r²SCAN+U run on nickel metavanadate (NiV2O6) in Pmc2_1, orthorhombic finished: E_form = -2.08 eV per atom
r²SCAN+U run on NiVO4 in C2/c, monoclinic finished: modulus of rigidity (G) = 54 GPa, Young's modulus E = 136 GPa